1. Au2Cd in Immm, orthorhombic, wavelength: 633, thickness: 10: DFT-PBEsol b* color value (+ yellow, − blue) 12, C*_ab 12, solar absorptance of a flat surface 19 %, luminous transmittance in daylight (10 nm film) 43 %, width of the photon-energy interval showing hyperbolic behaviour 0.00 eV, reflectance difference between polarizations at 633 nm 3 points
2. 3R-niobium diselenide, wavelength: 633, thickness: 10: DFT-r2SCAN b* color value (+ yellow, − blue) -11, C*_ab 11, solar absorptance of a flat surface 67 %, luminous transmittance T_lum at a film thickness of 10 nm 51 %, width of the photon-energy interval showing hyperbolic behaviour 0.02 eV
3. MgPdSn in F-43m, cubic, wavelength: 633, thickness: 10: DFT-PBEsol b* color value (+ yellow, − blue) 57, C*_ab 57, solar absorptance of a flat surface 23 %, luminous transmittance in daylight (10 nm film) 72 %, width of the photon-energy interval showing hyperbolic behaviour 0.00 eV, reflectance difference between polarizations at 633 nm 0 points
4. LuCoNi3P2 in Pmn2_1, orthorhombic, wavelength: 633, thickness: 10: DFT-r2SCAN b* color value (+ yellow, − blue) 10, C*_ab 11, solar absorptance of a flat surface 43 %, luminous transmittance in daylight (10 nm film) 32 %, width of the photon-energy interval showing hyperbolic behaviour 0.00 eV, reflectance difference between polarizations at 633 nm 7 points
5. Li19Nb3Rh2Te5 in P4mm, tetragonal, wavelength: 633, thickness: 10: DFT-r2SCAN b* color value (+ yellow, − blue) -2, C*_ab 3, solar absorptance of a flat surface 56 %, luminous transmittance in daylight (10 nm film) 66 %, width of the photon-energy interval showing hyperbolic behaviour 0.00 eV, reflectance difference between polarizations at 633 nm 11 points
6. Li6Cd5 in Ibam, orthorhombic, wavelength: 633, thickness: 10: DFT-PBEsol b* color value (+ yellow, − blue) 4, C*_ab 4, solar absorptance of a flat surface 21 %, luminous transmittance in daylight (10 nm film) 32 %, width of the photon-energy interval showing hyperbolic behaviour 0.00 eV, reflectance difference between polarizations at 633 nm 11 points
7. PdPb2 in Fm-3m, cubic, wavelength: 633, thickness: 10: DFT-PBEsol b* color value (+ yellow, − blue) 22, C*_ab 22, solar absorptance of a flat surface 21 %, luminous transmittance in daylight (10 nm film) 41 %, width of the photon-energy interval showing hyperbolic behaviour 0.00 eV, reflectance difference between polarizations at 633 nm 0 points
8. CaPd3P in Pm-3m, cubic, wavelength: 800, thickness: 10: DFT-PBEsol b* color value (+ yellow, − blue) -3, C*_ab 3, solar absorptance of a flat surface 53 %, luminous transmittance in daylight (10 nm film) 43 %, width of the photon-energy interval showing hyperbolic behaviour 0.00 eV, reflectance difference between polarizations at 800 nm 0 points
9. Y4NiCu3Si4 in P-6m2, hexagonal, wavelength: 633, thickness: 10: DFT-PBEsol b* color value (+ yellow, − blue) 18, C*_ab 20, solar absorptance of a flat surface 43 %, luminous transmittance in daylight (10 nm film) 48 %, width of the photon-energy interval showing hyperbolic behaviour 0.00 eV, reflectance difference between polarizations at 633 nm 17 points
10. KCu4P2 in R-3m, rhombohedral, wavelength: 633, thickness: 10: r2SCAN+rVV10 b* color value (+ yellow, − blue) -6, C*_ab 7, solar absorptance of a flat surface 56 %, luminous transmittance in daylight (10 nm film) 42 %, width of the photon-energy interval showing hyperbolic behaviour 1.09 eV, reflectance difference between polarizations at 633 nm 4 points
11. ZrNbS6 in Pm, monoclinic, wavelength: 633, thickness: 10: DFT-r2SCAN b* color value (+ yellow, − blue) -5, C*_ab 5, solar absorptance of a flat surface 74 %, luminous transmittance in daylight (10 nm film) 74 %, width of the photon-energy interval showing hyperbolic behaviour 0.67 eV, reflectance difference between polarizations at 633 nm 3 points
12. Ac2BiPo in P4/mmm, wavelength: 633, thickness: 10: DFT-r2SCAN b* color value (+ yellow, − blue) -3, C*_ab 3, solar absorptance of a flat surface 64 %, luminous transmittance T_lum at a film thickness of 10 nm 52 %, width of the photon-energy interval showing hyperbolic behaviour 0.00 eV
13. Mg2Pt2Al in I4/mmm, tetragonal, wavelength: 633, thickness: 10: DFT-r2SCAN b* color value (+ yellow, − blue) 3, C*_ab 4, solar absorptance of a flat surface 32 %, luminous transmittance in daylight (10 nm film) 30 %, width of the photon-energy interval showing hyperbolic behaviour 0.00 eV, reflectance difference between polarizations at 633 nm 13 points
14. LiCdGa in Pnma, orthorhombic, wavelength: 350, thickness: 10: DFT-PBEsol b* color value (+ yellow, − blue) -3, C*_ab 3, solar absorptance of a flat surface 26 %, luminous transmittance in daylight (10 nm film) 11 %, width of the photon-energy interval showing hyperbolic behaviour 0.00 eV, reflectance difference between polarizations at 350 nm 5 points
15. layered LiTiO2, wavelength: 633, thickness: 10: DFT-PBEsol b* color value (+ yellow, − blue) 54, C*_ab 59, solar absorptance of a flat surface 52 %, luminous transmittance in daylight (10 nm film) 96 %, width of the photon-energy interval showing hyperbolic behaviour 1.60 eV, reflectance difference between polarizations at 633 nm 64 points
16. ScSn3 in Cmcm, wavelength: 633, thickness: 10: DFT-PBEsol b* color value (+ yellow, − blue) 2, C*_ab 3, solar absorptance of a flat surface 30 %, luminous transmittance in daylight (10 nm film) 17 %, width of the photon-energy interval showing hyperbolic behaviour 0.00 eV, reflectance difference between polarizations at 633 nm 7 points